First-principles data

[PBEsol] LaThB2N2 (No. 38): resistivity at 300 K of a square wire 8 nm wide = 15.7 μΩ cm
[PBEsol] NaHf3P4 (No. 166): resistivity at 300 K of a square wire 8 nm wide = 65.4 μΩ cm
[PBEsol] Mg2Zr2C (No. 164): resistivity at 300 K of a square wire 8 nm wide = 35.2 μΩ cm
[PBEsol] LiNi2Al3 (No. 164): resistivity at 300 K of a square wire 8 nm wide = 20.5 μΩ cm, product of density and phonon-limited resistivity at 300 K = 38.9 μΩ cm g/cm³
[PBEsol] CaNiGeH (No. 129): resistivity at 300 K of a square wire 8 nm wide = 25.2 μΩ cm
[PBEsol] LiLaI2 (P-6m2): resistivity at 300 K of a square wire 8 nm wide = 61.3 μΩ cm
[PBEsol] AuTh2N2 (No. 139): resistivity at 300 K of a square wire 8 nm wide = 29.2 μΩ cm
[PBEsol] Ca2Pt2Cd (No. 71): resistivity at 300 K of a square wire 8 nm wide = 19.2 μΩ cm
[PBEsol] ScCuBeP2 (No. 156): resistivity at 300 K of a square wire 8 nm wide = 147.9 μΩ cm
[PBEsol] MgCuGe (No. 129): resistivity at 300 K of a square wire 8 nm wide = 19.4 μΩ cm
[PBEsol] Sc2TcPt (No. 225): resistivity at 300 K of a square wire 8 nm wide = 14.0 μΩ cm
[PBEsol] Pd2BeZn (P4/mmm): resistivity at 300 K of a square wire 8 nm wide = 13.2 μΩ cm